Calculated properties

Ga6As5Sb (space group P3m1, trigonal), neutral point defect V_As (site 1 of 5), 36-atom cell, from the pure elements by DFT (PBEsol) (remark: doubtful) -> formation energy 2.3 eV
Y3PtAuAgIn3 (space group P3), neutral Ag-on-In antisite, 27-atom cell, from the pure elements by DFT (r2SCAN) -> formation energy 0.7 eV
Ca2Rh4InSb3 (space group P-4m2, tetragonal), neutral point defect V_Sb (5-fold site), 30-atom cell, from the pure elements by DFT (PBEsol) -> formation energy 3.7 eV
YPt2Al (space group R-3m, rhombohedral), neutral point defect V_Pt, 32-atom cell, from the pure elements by DFT (r2SCAN) -> formation energy 1.6 eV
Nb2Ni3Si (space group R-3m, rhombohedral), neutral point defect Si_Ni, 24-atom cell, from the pure elements by MS-B86bl (remark: doubtful: it includes the strain energy of another functional's geometry) -> formation energy -1.2 eV
Si8Ge3Sn5 (space group P1), neutral Si vacancy (site 1 of 8), 32-atom cell, from the pure elements by SevenNet-l3i5 (machine-learned potential) -> formation energy 0.6 eV
Ti6Ni7Al16 (space group Fm-3m, cubic), neutral point defect V_Ti, 29-atom cell, from the pure elements by DFT (r2SCAN) -> formation energy 2.8 eV
RuPt6Pd (space group P4/mmm, tetragonal), neutral point defect V_Pd, 32-atom cell, from the pure elements by hybrid DFT (HSE06) (remark: doubtful: it includes the strain energy of another functional's geometry) -> formation energy 1.0 eV